Computed values

stannite Cu2CdSnSe4 (I-42m) was studied in DFT (PBE), where its lattice constant a equals 5.908 Å, its lattice constant c equals 11.59 Å, its density equals 5.534 g/cm³, its mean distance to the nearest neighbour equals 2.493 Å, its shortest distance from Cu to its first shell of neighbours equals 2.439 Å and its longest distance from Cu to its first shell of neighbours equals 2.439 Å. Measurements on Cu2CdSnSe4 (I-42m) find a = 5.832 Å (tetragonal) and a density of 5.76 g/cm³ (tetragonal, experimental).